## monoclinic SrCuSbOSe2 [P21/m]
r²SCAN results
principal EFG component Vzz at the O site: 8.78 ×10²¹ V/m²
asymmetry parameter η of the O EFG tensor: 0.01
magnitude of the O quadrupole coupling constant: 5.43 MHz
O NQR frequency ν_NQR (highest line): 1.63 MHz

## triclinic C16H16N2O [P-1]
r2SCAN+rVV10 results
principal EFG component Vzz at the O site: 24.6 ×10²¹ V/m²
asymmetry parameter η of the O EFG tensor: 0.52
magnitude of the O quadrupole coupling constant: 15.2 MHz
O NQR frequency ν_NQR (highest line): 4.37 MHz

## triclinic C10H4Cl2N2S [P-1]
r2SCAN+rVV10 results
principal EFG component Vzz at the S site: 24.0 ×10²¹ V/m²
asymmetry parameter η of the S EFG tensor: 0.64
magnitude of the S quadrupole coupling constant: 40.3 MHz
S NQR frequency ν_NQR (highest line): 21.5 MHz

## LiBaAgGeS4 [I-4]
r²SCAN results
principal EFG component Vzz at the Li site: 0.163 ×10²¹ V/m²
asymmetry parameter η of the Li EFG tensor: 0.00
magnitude of the Li quadrupole coupling constant: 0.158 MHz
Li NQR frequency ν_NQR (highest line): 0.079 MHz
principal EFG component Vzz at the Ag site: 12.1 ×10²¹ V/m²
asymmetry parameter η of the Ag EFG tensor: 0.00

## KTlBaCl6 [P-31c]
r2SCAN+rVV10 results
principal EFG component Vzz at the K site: 0.78 ×10²¹ V/m²
asymmetry parameter η of the K EFG tensor: 0.00
magnitude of the K quadrupole coupling constant: 1.14 MHz
K NQR frequency ν_NQR (highest line): 0.568 MHz
principal EFG component Vzz at the Tl site: 1.27 ×10²¹ V/m²
asymmetry parameter η of the Tl EFG tensor: 0.00

## tetragonal ordered Mg0.5Cd0.5S [P-4m2]
r²SCAN results
principal EFG component Vzz at the Mg site: 0.31 ×10²¹ V/m²
asymmetry parameter η of the Mg EFG tensor: 0.00
magnitude of the Mg quadrupole coupling constant: 1.49 MHz
Mg NQR frequency ν_NQR (highest line): 0.446 MHz
principal EFG component Vzz at the Cd site: -1.40 ×10²¹ V/m²
asymmetry parameter η of the Cd EFG tensor: 0.00

## PtAg2Au6 [C2/m]
r²SCAN results
principal EFG component Vzz at the Ag site: -2.42 ×10²¹ V/m²
asymmetry parameter η of the Ag EFG tensor: 0.42

## trigonal Ra3HfSn2O9 [P-3m1]
r²SCAN results
principal EFG component Vzz at the Hf site: 0.50 ×10²¹ V/m²
asymmetry parameter η of the Hf EFG tensor: 0.00
magnitude of the Hf quadrupole coupling constant: 41.0 MHz
Hf NQR frequency ν_NQR (highest line): 8.79 MHz
principal EFG component Vzz at the Sn site: 0.112 ×10²¹ V/m²
asymmetry parameter η of the Sn EFG tensor: 0.00

## tetragonal CaSc2Pt2 [I4/mmm]
r²SCAN results
principal EFG component Vzz at the Ca site: 1.08 ×10²¹ V/m²
asymmetry parameter η of the Ca EFG tensor: 0.00
magnitude of the Ca quadrupole coupling constant: 1.06 MHz
Ca NQR frequency ν_NQR (highest line): 0.228 MHz
principal EFG component Vzz at the Sc site: 1.79 ×10²¹ V/m²
asymmetry parameter η of the Sc EFG tensor: 0.00

## rhombohedral Cs4MnAs2Cl12 [R-3m]
r2SCAN+U+rVV10 results
principal EFG component Vzz at the Mn site: -0.25 ×10²¹ V/m²
asymmetry parameter η of the Mn EFG tensor: 0.01
magnitude of the Mn quadrupole coupling constant: 2.00 MHz
Mn NQR frequency ν_NQR (highest line): 0.600 MHz
principal EFG component Vzz at the As site: -5.80 ×10²¹ V/m²
asymmetry parameter η of the As EFG tensor: 0.01

## monoclinic AlPoBr [P21/c]
r2SCAN+rVV10 results
principal EFG component Vzz at the Br site: 27.6 ×10²¹ V/m²
asymmetry parameter η of the Br EFG tensor: 0.02
magnitude of the Br quadrupole coupling constant: 206 MHz
Br NQR frequency ν_NQR (highest line): 103 MHz

## MgB4 [Pnma]
r²SCAN results
principal EFG component Vzz at the Mg site: -1.87 ×10²¹ V/m²
asymmetry parameter η of the Mg EFG tensor: 0.28
magnitude of the Mg quadrupole coupling constant: 8.99 MHz
Mg NQR frequency ν_NQR (highest line): 2.66 MHz

## triclinic C5H11Cl2O3V [P-1]
r2SCAN+rVV10 results
principal EFG component Vzz at the V site: 7.35 ×10²¹ V/m²
asymmetry parameter η of the V EFG tensor: 0.91
magnitude of the V quadrupole coupling constant: 9.24 MHz
V NQR frequency ν_NQR (highest line): 1.80 MHz

## triclinic Li3FeHP2O8 [P-1]
r2SCAN+U results
principal EFG component Vzz at the Fe site: 15.9 ×10²¹ V/m²
asymmetry parameter η of the Fe EFG tensor: 0.27
principal EFG component Vzz at the H site: 0.45 ×10²¹ V/m²
asymmetry parameter η of the H EFG tensor: 0.91
magnitude of the H quadrupole coupling constant: 0.031 MHz
H NQR frequency ν_NQR (highest line): 0.030 MHz

## tetragonal BaPdZnGe2 [I-4m2]
r²SCAN results
principal EFG component Vzz at the Ge site: 7.96 ×10²¹ V/m²
asymmetry parameter η of the Ge EFG tensor: 0.08
magnitude of the Ge quadrupole coupling constant: 37.7 MHz
Ge NQR frequency ν_NQR (highest line): 6.28 MHz

## tetragonal HfPd14Zn [P4/mmm]
r²SCAN results
principal EFG component Vzz at the Hf site: -3.84 ×10²¹ V/m²
asymmetry parameter η of the Hf EFG tensor: 0.00
magnitude of the Hf quadrupole coupling constant: 313 MHz
Hf NQR frequency ν_NQR (highest line): 67.1 MHz
principal EFG component Vzz at the Zn site: -0.26 ×10²¹ V/m²
asymmetry parameter η of the Zn EFG tensor: 0.00

## tetragonal Ca3YCo8P8 [P4/mmm]
r²SCAN results
principal EFG component Vzz at the Y site: -2.36 ×10²¹ V/m²
asymmetry parameter η of the Y EFG tensor: 0.00

## orthorhombic NpSi [Pnma]
r²SCAN results
principal EFG component Vzz at the Si site: -3.10 ×10²¹ V/m²
asymmetry parameter η of the Si EFG tensor: 0.79

## cubic Ba2LaSbO6 [Fm-3m]
r²SCAN results
principal EFG component Vzz at the Ba site: 0.00 ×10²¹ V/m²
principal EFG component Vzz at the La site: 0.00 ×10²¹ V/m²
principal EFG component Vzz at the Sb site: 0.00 ×10²¹ V/m²
principal EFG component Vzz at the O site: 5.38 ×10²¹ V/m²
asymmetry parameter η of the O EFG tensor: 0.00
magnitude of the O quadrupole coupling constant: 3.33 MHz

## leucophanite (NaCaBeSi2O6F)
r²SCAN results
principal EFG component Vzz at the F site: 5.57 ×10²¹ V/m²
asymmetry parameter η of the F EFG tensor: 0.40

## trigonal LiPbPuBr6 [P-31c]
r2SCAN+U results
principal EFG component Vzz at the Li site: -0.009 ×10²¹ V/m²
asymmetry parameter η of the Li EFG tensor: 0.17
magnitude of the Li quadrupole coupling constant: 0.0085 MHz
Li NQR frequency ν_NQR (highest line): 0.0043 MHz
principal EFG component Vzz at the Pb site: -0.60 ×10²¹ V/m²
asymmetry parameter η of the Pb EFG tensor: 0.27

## tetragonal SrMgAg2Al [I-4m2]
r²SCAN results
principal EFG component Vzz at the Sr site: 2.32 ×10²¹ V/m²
asymmetry parameter η of the Sr EFG tensor: 0.00
magnitude of the Sr quadrupole coupling constant: 17.1 MHz
Sr NQR frequency ν_NQR (highest line): 2.86 MHz
principal EFG component Vzz at the Mg site: 0.46 ×10²¹ V/m²
asymmetry parameter η of the Mg EFG tensor: 0.00

## monoclinic PaReAl2 [P21/m]
r²SCAN results
principal EFG component Vzz at the Re site: 55.0 ×10²¹ V/m²
asymmetry parameter η of the Re EFG tensor: 0.17
magnitude of the Re quadrupole coupling constant: 2581 MHz
Re NQR frequency ν_NQR (highest line): 770 MHz
principal EFG component Vzz at the Al site: -1.37 ×10²¹ V/m²
asymmetry parameter η of the Al EFG tensor: 0.71

## orthorhombic ordered V3Ga0.5Al0.5 [Amm2]
r²SCAN results
principal EFG component Vzz at the Ga site: 1.25 ×10²¹ V/m²
asymmetry parameter η of the Ga EFG tensor: 0.06
magnitude of the Ga quadrupole coupling constant: 5.18 MHz
Ga NQR frequency ν_NQR (highest line): 2.59 MHz
principal EFG component Vzz at the Al site: 0.37 ×10²¹ V/m²
asymmetry parameter η of the Al EFG tensor: 0.54

## orthorhombic MnCu6Au5 [Immm]
r²SCAN results
principal EFG component Vzz at the Mn site: 2.65 ×10²¹ V/m²
asymmetry parameter η of the Mn EFG tensor: 0.24
magnitude of the Mn quadrupole coupling constant: 21.1 MHz
Mn NQR frequency ν_NQR (highest line): 6.27 MHz

## Be2TeSe [I-42d]
r²SCAN results
principal EFG component Vzz at the Be site: -0.022 ×10²¹ V/m²
asymmetry parameter η of the Be EFG tensor: 0.52
magnitude of the Be quadrupole coupling constant: 0.028 MHz
Be NQR frequency ν_NQR (highest line): 0.015 MHz
principal EFG component Vzz at the Te site: -2.13 ×10²¹ V/m²
asymmetry parameter η of the Te EFG tensor: 0.00

## triclinic CrCoIr3 [P-1]
r²SCAN results
principal EFG component Vzz at the Cr site: 1.39 ×10²¹ V/m²
asymmetry parameter η of the Cr EFG tensor: 0.88
magnitude of the Cr quadrupole coupling constant: 5.03 MHz
Cr NQR frequency ν_NQR (highest line): 2.82 MHz
principal EFG component Vzz at the Co site: -3.11 ×10²¹ V/m²
asymmetry parameter η of the Co EFG tensor: 0.20

## Mg3Rh2Si3 [Pnma]
r²SCAN results
principal EFG component Vzz at the Rh site: -4.78 ×10²¹ V/m²
asymmetry parameter η of the Rh EFG tensor: 0.74

## cubic Fr2AgCmBr6 [Fm-3m]
r2SCAN+rVV10 results
principal EFG component Vzz at the Fr site: 0.00 ×10²¹ V/m²
principal EFG component Vzz at the Ag site: 0.00 ×10²¹ V/m²
Cm EFG Vzz: 0.00 ×10²¹ V/m²
principal EFG component Vzz at the Br site: 12.5 ×10²¹ V/m²
asymmetry parameter η of the Br EFG tensor: 0.00
magnitude of the Br quadrupole coupling constant: 93.1 MHz

## tetragonal Sr2MgAu4In3 [P-4m2]
r²SCAN results
principal EFG component Vzz at the Sr site: 1.02 ×10²¹ V/m²
asymmetry parameter η of the Sr EFG tensor: 0.24
magnitude of the Sr quadrupole coupling constant: 7.53 MHz
Sr NQR frequency ν_NQR (highest line): 1.25 MHz
principal EFG component Vzz at the Mg site: 0.79 ×10²¹ V/m²
asymmetry parameter η of the Mg EFG tensor: 0.00

## hexagonal Zr3NiRh2Al3 [P-62m]
r²SCAN results
principal EFG component Vzz at the Zr site: 4.54 ×10²¹ V/m²
asymmetry parameter η of the Zr EFG tensor: 0.56
magnitude of the Zr quadrupole coupling constant: 19.3 MHz
Zr NQR frequency ν_NQR (highest line): 5.50 MHz
principal EFG component Vzz at the Ni site: 2.59 ×10²¹ V/m²
asymmetry parameter η of the Ni EFG tensor: 0.00

## monoclinic K2AgPbBr6 [P21/c]
r2SCAN+rVV10 results
principal EFG component Vzz at the Pb site: 2.88 ×10²¹ V/m²
asymmetry parameter η of the Pb EFG tensor: 0.35